Calculated properties

compound & symmetry & theory & remark & enthalpy of mixing ΔH$_{mix}$ from the P4/nmm end members TaSiTe and ZrSiTe [meV atom⁻¹] \\
\hline
orthorhombic Si$_{2}$TaTe$_{2}$Zr & Imma & SevenNet-l3i5 (machine-learned potential) & doubtful: it includes the strain energy of another functional's geometry & 17.38 \\